Calculated properties

Task: estimate the DFT (PBEsol) result for NiCuTi<sub>4</sub> (P4/mmm) (P = 4 GPa).
Answer: density of states within about 0.2 eV of the Fermi level 0.601 states/eV per atom

Q: What does DFT-LDA give for ZnCd<sub>2</sub>Te<sub>3</sub> (Immm)?
A: The density of states within about 0.2 eV of the Fermi level is 0.511 states/eV per atom.

Q: What does HSE06 hybrid DFT give for Sn<sub>2</sub>InAu<sub>6</sub> (C2/m) (shear strain of +2.25% between the [100] and [010] directions)?
A: The density of states within about 0.2 eV of the Fermi level is 0.287 states/eV per atom.

Task: estimate the r2SCAN meta-GGA result for FeTe<sub>5</sub> (Cmmm).
Answer: density of states within about 0.2 eV of the Fermi level 0.298 states/eV per atom, spin polarisation near the Fermi level 18.09 % and largest spin moment on one atom 3.270 μB

Task: estimate the DFT (PBEsol) result for PbZn4Te5 (R-3m) (at 1 GPa) (remark: doubtful).
Answer: density of states within about 0.2 eV of the Fermi level 0.298 states/eV per atom

Q: What does TM give for Ni<sub>5</sub>FeV<sub>2</sub> (Cmmm)?
A: The density of states within about 0.2 eV of the Fermi level is 0.767 states/eV per atom, the spin polarisation near the Fermi level is -42.38 % and the largest spin moment on one atom is 1.977 μB.

Q: What does optB86b-vdW give for Ti<sub>4</sub>C<sub>2</sub>AsSe (P-6m2)?
A: The density of states within about 0.2 eV of the Fermi level is 0.466 states/eV per atom.

Q: What does HSE06 hybrid DFT give for Ga<sub>2</sub>Ni<sub>4</sub>FeMn (P4/mmm) (+1% uniaxial deformation along [001]) (remark: doubtful: it relaxed to a cell whose proportions differ from the given one's by over 8%)?
A: The density of states within about 0.2 eV of the Fermi level is 0.211 states/eV per atom, the spin polarisation near the Fermi level is 15.01 %, the largest spin moment on one atom is 4.101 μB, the energy relative to the unstrained cell is 0.488 meV/atom and the uniaxial stress, positive in tension is 0.951 GPa.